Q: What does r²SCAN with half a core hole give for a hydroxyl's O at interstitial H (charge +1) in low-density amorphous InGaZnO4 (5.53 g/cm³) (remark: such values missed their lab check; a learned potential made the glass; some sites aren't minima in HSE06; some sites include a lasting rearrangement of the glass)?
A: The onset of the O K-edge absorption (where the cross-section reaches 0.25 Mb, with 1 eV broadening, calibrated to ZnO's measured peak, mean over the 5 sites where it's bonded to 2 In and 1 Zn) is 533.38 eV, the onset of the O K-edge absorption (where the cross-section reaches 0.25 Mb, with 1 eV broadening, calibrated to ZnO's measured peak, mean over the 3 sites where it's bonded to 3 In) is 533.09 eV, the onset of the O K-edge absorption (where the cross-section reaches 0.25 Mb, with 1 eV broadening, calibrated to ZnO's measured peak, mean over the 4 sites where it's bonded to 1 In and 1 Ga) is 533.34 eV, the onset of the O K-edge absorption (where the cross-section reaches 0.25 Mb, with 1 eV broadening, calibrated to ZnO's measured peak, mean over the 3 sites where it's bonded to 1 In, 1 Ga and 1 Zn) is 533.76 eV, the centroid of the O K-edge absorption (over 528 to 548 eV, with 1 eV broadening, calibrated to ZnO's measured peak, mean over 37 sites) is 540.10 eV and the centroid of the O K-edge absorption (over 528 to 548 eV, with 1 eV broadening, calibrated to ZnO's measured peak, lowest of 37 sites) is 539.67 eV.

Q: What does r²SCAN give for a C interstitial neighboring an Al vacancy in Al8Mo3 (space group C2/m) (vacancy on the 4i Al site whose nearest neighbor is Al at 2.68 Å, cell with β = 101°)?
A: The relaxation volume (220-site supercell) is 0.4 Å³, the distance from the defect atom to the nearest Al atom is 1.98 Å and the distance from the C defect atom to the center of the vacant site is 1.70 Å.

Q: What does PBE0-D3(BJ)//ωB97X-D3(BJ) give for the gas-phase protolysis TaH3(CH3O)2 + H2 → TaH4(CH3O) + CH3OH (remark: the same calculation in ωB97M-V missed its lab check on activation energies; the saddle lies below the separated products)?
A: The activation enthalpy at 298 K (from separated reactants, singlet path) is 132.9 kJ/mol.

Q: What does ωB97M-V with measured sublimation enthalpies and rev-vdW-DF2's formation energy of the solid give for the reaction TiCpCl3(g) + 7/2 SiH3CH3(g) → TiSi2(s) + 3/2 SiCl2(g) + 17/4 C2H2(g) + 35/4 H2(g) (remark: this method missed its lab check)?
A: The reaction enthalpy at 298 K is 13.05 eV.

Q: What does DD-PBE0 on HSE06 geometries give for a F atom occupying an O lattice site neighboring a La atom occupying a Zr lattice site in zirconium(IV) silicate (ZrSiO4) (space group I4_1/amd) (charge +1, spin 1/2, about C1 symmetry, nucleus: O with 1 Si at 1.66 Å and 2 Zr at 2.21 to 2.30 Å, 2.26 Å from the atom with the most spin) (remark: the defect's images may have set the spin's place; the sign means little, as η is near 1)?
A: The quadrupole coupling eQVzz/h of ¹⁷O is 4.23 MHz.

Task: estimate the r²SCAN + T-matrix and Boltzmann transport result for a Cl interstitial in wurtzite gallium mononitride (charge +1, no free-carrier scattering, averaged over directions) (remark: this method missed its lab check on dopants that give free carriers; the defect's scattering is probably a little low).
Answer: lattice thermal conductivity at 300 K (1e17 defects/cm³) 238 W/(m K), lattice thermal conductivity at 300 K (1e18 defects/cm³) 225 W/(m K), lattice thermal conductivity at 300 K (1e19 defects/cm³) 170 W/(m K), lattice thermal conductivity at 300 K (1e20 defects/cm³) 69.3 W/(m K) and lattice thermal conductivity at 300 K (1e21 defects/cm³) 19.3 W/(m K)

Task: estimate the r²SCAN molecular dynamics result for one impact of a neutral 15 eV Ar atom on bare Ge(100), with buckled dimers (p(2×2)) (incident along the normal, aimed at a point 0.1 Å from the highest Ge atom, on a line that passes 0.10 Å from Ge at the top and 1.87 Å from Ge 1.6 Å below the top, slab at 0 K, depths below the host's highest atom, negative above it) (remark: one trajectory, not a mean).
Answer: distance from the projectile to its nearest atom (at 1.3 fs) 3.89 Å, distance from the projectile to its nearest atom (at 8.9 fs) 3.24 Å, distance from the projectile to its nearest atom (at 16.7 fs) 2.60 Å, distance from the projectile to its nearest atom (at 24.8 fs) 1.98 Å, distance from the projectile to its nearest atom (at 33 fs) 1.64 Å and distance from the projectile to its nearest atom (at 46.9 fs) 2.30 Å

Task: estimate the HSE result for near-interface V_O, SiO2 on Si-strained Si0.75Ge0.25(110) (5.1 Å into the amorphous SiO2 from interface 1, at a site bonded to 2 Si) (remark: one site in one model; a metastable level; the carrier is trapped on other atoms nearby; its rebonding leaves an atom further out short of a bond; the defect moves or rebonds away from this site; not converged with the cell's size; this method missed its lab check).
Answer: mass-weighted displacement ΔQ between the charge states (+2/+1) 2.1 amu^½ Å

Q: What does harmonic transition-state theory on rev-vdW-DF2 give for H abstraction from CH3CH(CH3)OH* forming CH3CH(CH2)OH* and H* on Rh(111) functionalized with 1.9 acac per nm² (1.57 nm² cell, acac: acetylacetonate) (remark: this method missed its lab check on clean surfaces' barriers; any barrier to entering the layer is left out; may be too fast, as any rise to the separated fragments isn't counted)?
A: The log10 of the reaction probability per collision from the gas (300 °C, if the layer doesn't block it) is -1.4.

Q: What does HSE give for a Ti atom occupying a Hf lattice site neighboring an Y atom occupying a Hf lattice site in zircon-type hafnium(IV) silicate (charge 0, spin 1/2, about C1 symmetry, nucleus: Ti with 8 O at 1.96 to 2.57 Å, part of the defect, 2.18 Å from the atom with the most spin) (remark: not checked against measurements)?
A: The quadrupole coupling eQVzz/h of ⁴⁷Ti is 29.7 MHz and the field-gradient asymmetry η is 0.24.

Q: What does r²SCAN give for a Ge dangling bond (backed by two Ge and one Si) near the interface of SiO2 on relaxed Si0.25Ge0.75(001) (0.5 Å into the Si0.25Ge0.75 from interface 2, total charge 0, reaction: Ge• + HCl → Ge-Cl + H) (remark: one path at one site in one model; the released atom ends up bonded, not free; more than one step, with one saddle converged; not checked against measurements)?
A: The energy of the transition state relative to the neutral dangling bond alone and HCl in the gas is 0.74 eV.

Task: estimate the RPBE//rev-vdW-DF2 result for the reaction AlH(CH3)2* → AlH(CH3)* + CH3* on Al/Sc-terminated Al3Sc(111) precovered with 2.5 (MeCp) per nm² (2.03 nm² cell) (remark: the surface itself rearranges; may include a further rebuilding of the surface; the clean surface's cell may differ in width).
Answer: energy of the transition state less that on the clean surface, both relative to the gas 1.04 eV

Task: estimate the r²SCAN (VASP) result for substitutional Hf solute on the Ag site at a coherent (111) twin boundary in metallic silver (Ag) (space group Fm-3m) (remark: not checked against measurements).
Answer: segregation energy (on the site nearest the fault plane, negative if bound) 0.025 eV and segregation energy (on the lowest site near the fault, negative if bound) -0.003 eV

Q: What does r²SCAN on HSE06 geometries give for a Si atom occupying an Al lattice site neighboring an Y atom occupying an Al lattice site in sapphire (aluminium oxide) (charge 0, spin 1/2, about C3 symmetry, nucleus: Y with 6 O at 2.14 to 2.17 Å, part of the defect, 2.78 Å from the atom with the most spin) (remark: this charge is never the stable one)?
A: The net spin on the atom (in its Voronoi cell) is 0.060 electrons.

Q: What does PBEsol ΔSCF on r²SCAN geometries give for Pt on Si's site next to Te on Si's site in diamond cubic Si (space group Fd-3m) (charge 0, atom: Te with 1 Pt at 2.57 Å and 3 Si at 2.57 Å, part of the defect) (remark: such values missed their lab check, which had only other elements; the ground state's spin is unsure; one k-point can split like atoms by about 0.3 eV)?
A: The core-level Te 3d binding-energy shift (relative to Te on Si's site at charge +2) is -1.03 eV.

Task: estimate the HSE result for a Te atom occupying an O lattice site in bixbyite indium sesquioxide (space group Ia-3) (net spin 1 μB at charge +3 and 0 μB at charge +2, in a metastable form at charge +3) (remark: it has rearranged away from the named sites; one charge is never the lowest (negative U)).
Answer: transition level above valence band (+3/+2) 0.74 eV and transition level below conduction band (+3/+2) 1.86 eV

Q: What does r²SCAN-D4//ωB97X-D3(BJ) give for gaseous Mg(OH)(acac) (name: (acetylacetonato)(hydroxo)magnesium) (remark: not checked against measurements)?
A: The vertical ionization energy is 8.47 eV, the adiabatic ionization energy is 8.35 eV, the adiabatic electron affinity is 0.38 eV and the anion vertical detachment energy is 0.63 eV.

Task: estimate the r²SCAN ΔSCF result for a Zn atom (with a share of the trapped electrons; neighbours O at 1.95 and 1.97 Å; nearest metal Zn at 2.36 Å; 2.09 Å from the defect) at an O vacancy (charge 0; the missing O was bonded to 1 In and 3 Zn; nearest metals Zn at 1.6 Å, Zn at 2.1 Å, Zn at 2.3 Å, In at 2.6 Å and Zn at 3.3 Å) in amorphous oxide of In and Zn in the atomic ratio 1:5 (remark: not checked against measurements; a learned potential made the glass).
Answer: core-level Zn 2p binding-energy shift (relative to its element's mean in the defect-free film) 0.53 eV

Q: What does r²SCAN+rVV10 give for m-HfO2 (P21/c) with 1.56% S on the anion sublattice (stress-free, Hf32O63S cell)?
A: The density is 10.204 g/cm³ and the effective polar phonon frequency is 339 cm-1.

Q: What does r²SCAN on HSE06 geometries give for Tc on Ti's site in tetragonal SrTiO3 (space group I4/mcm) (charge -1, spin 1, about C2h symmetry, nucleus: Ti with 6 O at 1.92 to 1.99 Å, 3.9 Å from the atom with the most spin, mean of 2 alike) (remark: some of the distortion may be the host's own)?
A: The net spin on the atom (in its Voronoi cell) is 0.033 electrons.

Task: estimate the rev-vdW-DF2 result for Ti(N(CH3)2)2Cl2 adsorbed on Al-terminated Al3Ti(110) precovered with 2.9 CH3CH(CH2)CH3 per nm² (1.4 nm² cell) (remark: the layer rearranges into a higher form than its reference, and a lower one may exist; the search may have missed a lower arrangement of the layer).
Answer: work function change on adsorption -0.35 eV and highest harmonic wavenumber of the adsorbate 3045 cm-1

Q: What does dielectric-dependent r²SCAN hybrid on r²SCAN geometries give for interstitial Ni at the core of the 90° Shockley partial dislocation with In core atoms in indium monophosphide (InP) (space group F-43m) (Burgers vector 1/6⟨112⟩, line along ⟨110⟩, glide plane (111), core structure: glide set, with the double-period reconstruction, one defect per 16.7 Å of line) (remark: the same calculation in r2SCAN missed its lab check in Si; the clean core has a lower form, which was corrected for; includes the potential of a charged line, which depends on the cell)?
A: The binding energy to the dislocation (positive if they attract, charge +1) is 1.08 eV.

Task: estimate the DD-PBE0 on HSE06 geometries result for P on Si's site next to a vacancy of Si in 3C-SiC (space group F-43m) (3C polytype, charge -1, spin 1, about Cs symmetry, nucleus: C with 3 Si at 1.82 to 1.83 Å, with the most spin, mean of 2 alike).
Answer: isotropic ¹³C hyperfine coupling a 61.7 MHz, axial ¹³C hyperfine coupling b (A∥ = a + 2b) 23.2 MHz and net spin on the atom (in its Voronoi cell) 0.530 electrons

Q: What does HISS give for Pt on Zr's site in monoclinic ZrO2 (space group P21/c) (net spin 1 μB at charge -3 and 0 μB at charge -4, in a metastable form at charge -3) (remark: it has rearranged away from the named sites; one charge is never the lowest (negative U))?
A: The mass-weighted displacement ΔQ between the charge states (-3/-4) is 4.91 amu^½ Å and the largest displacement of an atom between the charge states (-3/-4) is 0.31 Å.

Q: What does DD-r²SCAN give for F on O's site next to interstitial H in alpha-quartz SiO2 (space group P3221) (net spin 0 μB at charge +2 and 1 μB at charge +1, in a metastable form at charge +1) (remark: one charge is never the lowest (negative U); the pair isn't bound at some charges; such values missed their lab check)?
A: The relaxation energy (charge +2, from the geometry of charge +1) is 3.15 eV.

Task: estimate the LAK with a full core hole on r²SCAN geometries result for an O atom (neighbours Ga at 1.84 Å (which has 4 O), Ga at 1.89 Å (4 O), Ga at 1.93 Å (4 O)) in Ga2O3 in the amorphous phase (defect-free, quenched sample 7, 1 eV broadening, energy scale calibrated to ZnO's measured peak) (remark: not checked against measurements; a learned potential made the glass).
Answer: peak cross-section of the O K-edge absorption (1st of 2 peaks) 1.02 Mb and peak cross-section of the O K-edge absorption (2nd of 2 peaks) 1.05 Mb

Task: estimate the GGA-PBEsol result for the band of the scissor of CH2 bonded to C and Si (one mode per cell) at the reacting site after the step O-H* + Si(nPr)Cl3 → O-Si(nPr)Cl2* + HCl on hydroxylated (-111) surface of monoclinic HfO2 with 2.3 terminal OH/nm² and 2.3 bridging OH/nm² (1.3 nm² cell) (remark: not checked against measurements; the product may have lower forms).
Answer: infrared intensity (per cell, field normal to the surface) 1.3 km/mol

Q: What does r²SCAN give for a Ga atom (bonded to 4 O; to 5 O without the defect; 3.78 Å from the defect) at an O vacancy (charge +2; the missing O was bonded to 3 In and 1 Zn; nearest metals Zn at 2.4 Å, In at 2.4 Å, In at 2.5 Å, In at 2.7 Å and In at 2.9 Å) in In-Ga-Zn oxide (amorphous, 1:3:6 metal atomic ratio) (remark: such values missed their lab check; a learned potential made the glass; includes a lasting rearrangement of the glass)?
A: The quadrupole coupling C_Q of ⁷¹Ga is 20.5 MHz and the field-gradient asymmetry η is 0.39.

Task: estimate the r²SCAN result for an In atom (with a share of the trapped electrons; neighbours O at 2.10, 2.18, 2.29, 2.35 and 2.39 Å; nearest metal In at 2.79 Å; 2.73 Å from the defect) at interstitial H (charge -1; as a hydroxyl; nearest metals Ga at 2.3 Å, Ga at 2.6 Å, In at 2.6 Å, Ga at 2.7 Å and In at 2.7 Å) in amorphous In-Ga oxide (In:Ga = 1:1) (remark: not checked against measurements; a learned potential made the glass; metals trap two of the electrons, and in HSE06 such forms are almost never as stable as charge +1; includes a lasting rearrangement of the glass; without the cell's charged background, about 0.2 eV higher per unit of positive charge; with the core hole its sign may differ).
Answer: initial-state In 1s binding-energy shift (relative to its element's mean in the defect-free film) 0.26 eV and initial-state In 1s binding-energy shift (relative to the same atom without the defect) 0.33 eV

Task: estimate the PW6B95-D3(BJ)//ωB97X-D3(BJ) result for gas-phase ligand exchange between TiHI3 and SiH4 to form TiH2I2 and SiH3I (remark: not checked against measurements).
Answer: reaction enthalpy at 298 K 119.5 kJ/mol

Q: What does ωB97M-V//r²SCAN+rVV10 give for the ligand transfer F* + Zn(CH3)2 → CH3* + ZnF(CH3), which hands CH3 to the added Al atom (originally bonded to 5 F) on AlF3/α-AlF3(01-12) with one AlF3 unit added (1.92 nm² cell) (remark: not checked against measurements)?
A: The adsorption energy before reaction (negative if bound) is -0.96 eV, the reaction energy (from the separated reactants to the separated products) is 0.66 eV, the reaction energy (from the separated reactants to the adsorbed products, before desorption) is -0.88 eV and the desorption energy of the gaseous product is 1.54 eV.

Task: estimate the optB88-vdW//rev-vdW-DF2 result for an adlayer of MoCp on Si-terminated Mo5Si3(110) (1.68 nm² cell) (remark: not checked against measurements; a forced packing, past saturation).
Answer: mean formation energy per adsorbate (6.0 per nm², against Mo(s), CH4(g) and H2(g)) 6.48 eV